Compound & Space group & Case & Theory & Result & measured \\
\hline
tetragonal IrCu$_2$Zn & I4/mmm, #139 & - & PBEsol & Debye temperature from elastic constants 298.3 K & - \\
orthorhombic YSc$_2$AlN$_4$ & Pmmm, #47 & - & PET-OMAD-S (machine-learned potential) & volume per atom 11 A^3/atom & - \\
α-copper indium selenide & - & +0.8% biaxial strain in the (110) plane & r2SCAN0 & calculated energy band gap 1.7 eV & unstrained CuInSe2 (I-42d): band gap 1.04 eV (298 K) \\
V3Mo5 & P4/mmm & - & HSE06 & wavenumber of the lowest-lying optical phonon at the Brillouin zone centre (negative if imaginary) 64.69 cm^-1 & - \\